First-principles data

According to r²SCAN+U, NiV2O6 (space group P21/c) has a G of 58 GPa and a Young's modulus E of 152 GPa.
According to r²SCAN, Ba$_{3}$Al$_{2}$O$_{5}$Te (space group P2$_{1}$3, no. 198) has a G of 34 GPa and a Young's modulus E of 88 GPa.
At the r²SCAN+U level, Mg$_{2}$VWO$_{6}$ (space group P1, no. 1) shows a G of 79 GPa and a Young's modulus E of 204 GPa.
According to GGA-PBEsol, Sc$_{3}$O$_{4}$ (space group Cmmm, no. 65) has a G of 98 GPa and a Young's modulus E of 241 GPa.
At the r²SCAN+rVV10 level, SiAsS (space group P-1, no. 2) shows a G of 13 GPa and a Young's modulus E of 34 GPa.
When Nb (Im-3m) is measured, the shear modulus is 38.2 GPa (polycrystal, 293 K, compact niobium) and the Young's modulus is 104.9 GPa (bcc, polycrystal, 298 K). According to r²SCAN, Nb (niobium metal) has a G of 24 GPa and a Young's modulus E of 69 GPa.
At the r²SCAN+rVV10 level, WRe$_{2}$Te$_{4}$ (space group P-1, no. 2) shows a G of 31 GPa and a Young's modulus E of 78 GPa.
According to r²SCAN, ZnV4N3 (space group P-6m2) has a G of 158 GPa and a Young's modulus E of 387 GPa.